When Ba3SrMg2As4 (Cm) is calculated with r2SCAN, the volumetric mass density is 4.435 g cm⁻³, the average nearest-neighbor distance is 2.912 angstrom, the unit cell dimension a is 17.46 angstrom, the unit-cell parameter b is 4.571 angstrom, the lattice parameter c is 7.957 angstrom and the β (conventional cell) is 90.60 degrees.
When TaTiPd4Zn2 (Cmmm) is calculated with PBEsol (remark: doubtful: it relaxed to a cell whose proportions differ from the given one's by over 8%), the ΔE_mix vs. I4/mmm TiPd2Zn and I4/mmm TaPd2Zn is -2.656 meV per atom, the Voigt-Reuss-Hill Poisson ratio ν_VRH is 0.378, the longitudinal sound speed in the polycrystalline material is 4.802 km s⁻¹, the S-wave velocity of the polycrystalline material is 2.126 km s⁻¹ and the Debye temperature from elastic wave velocities is 292.6 K.
When Hg3MgS2Se2 (Cmm2) is calculated with HSE06, the computed smallest direct gap is 0.986 eV and the directionally averaged hole effective mass (harmonic mean) is 0.264 mₑ.
We ran PBEsol on SrHfAu2 (P4/mmm) (remark: doubtful) and found that its mean Fermi velocity ⟨v_F⟩ is 3.716 10⁵ m/s.
We ran PBEsol on Mg2CdZnO4 (I-42m) and found that its computed smallest direct gap is 1.346 eV.
We ran GFN1-xTB (tight binding) on In2Al2P3As (Cmm2) and found that its cell volume per atom is 23.7 A^3/atom.
When KHI2 (I4/mcm) is calculated with HSE06, the bulk elastic modulus is 9 GPa.
When TiCr2 (Fd-3m) ((001) biaxial strain, ε = +3%) is calculated with PBEsol, the DOS within ~0.2 eV of E_F is 0.576 states/eV per atom, the strain energy is 20.11 meV per atom and the ⟨σ_∥⟩ (tension positive) is 7.842 GPa.
We ran mTASK on Na4AuI2Cl (P2/m) and found that its computed smallest direct gap is 4.702 eV.
When ZrAu2In (Pmmm) is calculated with HSE06 (remark: doubtful), the mean Fermi velocity ⟨v_F⟩ is 7.540 10⁵ m/s.
When SrCaPt3Cu (R3m) is calculated with PET-OMat-S (machine-learned potential), the highest Gamma-point phonon wavenumber of the calculated cell is 208.7 cm-1 and the ΔE_mix vs. R-3m Ca2Pt3Cu and R-3m Sr2Pt3Cu is 8.493 meV per atom.
When nickel digermanide (NiGe2) (Pnnm) is calculated with HSE06, the S-wave velocity of the polycrystalline material is 2.888 km s⁻¹ and the Debye temperature from elastic wave velocities is 386.9 K.